With DFT-r2SCAN, we obtain for a freestanding 0.93-nm-diameter nanowire oriented along the [110] direction of titanium monoaluminide (TiAl) (P4/mmm) (Al6Ti6 repeat unit of 12 atoms, indices of the 4-atom cell) a fractional coordination loss 1 − ⟨Z⟩/Z_bulk of the ideal cut (neighbors within 3.37 Å) of 28 % and a fraction of atoms with CN < CN_bulk in the ideal bulk-truncated structure of 75 %.